crystal & symmetry & system & method & remark & result \\
\hline
α-aluminium oxide & R$\bar{3}$c & aluminum-site silver, charge +1, spin 1/2, about C1 symmetry, nucleus: O with 4 Al at 1.84 to 2.01 Å, 4.22 Å from the atom with the most spin & r2SCAN on HSE06 geometries & in a test radical the isotropic part was over 25% off the all-electron value & isotropic ¹⁷O hyperfine coupling a -7.29 MHz; axial ¹⁷O hyperfine coupling b (A∥ = a + 2b) -3.73 MHz \\
(La, Y)-codoped HfO$_2$ in the antipolar Pbca structure (3.12% and 3.12% cation substitution, respectively, with compensating vacancies at 1.56% of O sites) & - & zero pressure, one Hf$_{30}$LaYO$_{63}$ SQS & HSE06 on r2SCAN+rVV10 geometries & not checked against measurements & energy relative to the polar Pca21 phase -12.5 meV per formula unit \\
4H-silicon carbide & P6$_3$mc & interstitial iridium atom, 4H polytype, charge +1, atom: Si with 3 C at 1.81 to 2.00 Å and 1 Ir at 2.18 Å, 2.2 Å from the defect & PBEsol ΔSCF on r2SCAN geometries & such values missed their lab check; the frozen core may make Si's shifts 10 to 20% too large & core-level Si 2p binding-energy shift (relative to the same site in the perfect crystal) 0.38 eV; core-level Si 2p binding-energy shift (relative to the mean over Si's sites in the perfect crystal) 0.35 eV \\
gas-phase dissociative electron attachment e⁻ + Ru(MeCp)H → RuH + MeCp⁻ & - & - & CCSD(T)//ωB97X-D3(BJ) & not checked against measurements; some of this molecule's thresholds have a large triples correction & thermochemical threshold energy at 0 K 2.45 eV \\